With r2SCAN+rVV10 with HSE06 band edges, we obtain for P63mc ZnO(0001)A on P-3m1 SnS2(0001) a VBO (ZnO − SnS₂) of -0.912 eV and a CBO (ZnO − SnS₂) of -0.673 eV.

Calculations on a tetragonal AgLaOS(001)/cubic SiGe(110) junction with r2SCAN+rVV10 with HSE06 band edges yield a VBO (AgLaOS − SiGe) of -0.282 eV and a CBO (AgLaOS − SiGe) of 1.10 eV.

With r2SCAN+rVV10 with HSE06 band edges, we obtain for a cubic CdS(110)/C-type Dy₂O₃(110) junction (remark: 4f levels left out) a VBO (CdS − Dy₂O₃) of 1.01 eV and a CBO (CdS − Dy₂O₃) of -2.37 eV.

Calculations on a cation-ordered rock-salt Li₃NbO₄(100)/cubic BaO(100) junction with r2SCAN+rVV10 with HSE06 band edges yield a VBO (Li₃NbO₄ − BaO) of -1.23 eV and a CBO (Li₃NbO₄ − BaO) of 1.03 eV.

Calculations on a cubic OsSi(100)/α-AlAsO₄(011̄2) junction with r2SCAN+rVV10 with HSE06 band edges yield a VBO (OsSi − AlAsO₄) of 3.92 eV and a CBO (OsSi − AlAsO₄) of -1.51 eV.

Calculations on P4/nmm BiOBr(001) on P4mm BaTiO3(100) with r2SCAN+rVV10 with HSE06 band edges yield a VBO (BiOBr − BaTiO₃) of -1.27 eV and a CBO (BiOBr − BaTiO₃) of -1.76 eV.

With r2SCAN+rVV10 with HSE06 band edges, we obtain for Fm-3m Ar(110) on Cmc21 Bi2GeO5(100) a VBO (Ar − Bi₂GeO₅) of -2.85 eV and a CBO (Ar − Bi₂GeO₅) of 4.03 eV.

Calculations on a monoclinic As₂Se₃(010)/hexagonal MoSe₂(0001) junction, fit 2 with r2SCAN+rVV10 with HSE06 band edges yield a VBO (As₂Se₃ − MoSe₂) of -0.267 eV and a CBO (As₂Se₃ − MoSe₂) of 0.296 eV.

Calculations on P42/mcm AgTaF6(001) on F-43m BN(100) with r2SCAN+rVV10 with HSE06 band edges yield a VBO (AgTaF₆ − BN) of -2.78 eV and a CBO (AgTaF₆ − BN) of -3.37 eV.

Calculations on a cubic LaP(100)/cubic RbCl(100) junction with r2SCAN+rVV10 with HSE06 band edges yield a VBO (LaP − RbCl) of 3.99 eV and a CBO (LaP − RbCl) of -2.23 eV.

Calculations on an ε-GaSe(0001)/hexagonal InGaO₃(0001) junction with r2SCAN+rVV10 with HSE06 band edges yield a VBO (GaSe − InGaO₃) of 2.24 eV and a CBO (GaSe − InGaO₃) of 0.725 eV.

Calculations on a tetragonal ZnF₂(110)/orthorhombic Ba₅Sb₄(100) junction with r2SCAN+rVV10 with HSE06 band edges yield a VBO (ZnF₂ − Ba₅Sb₄) of -5.53 eV and a CBO (ZnF₂ − Ba₅Sb₄) of -0.0869 eV.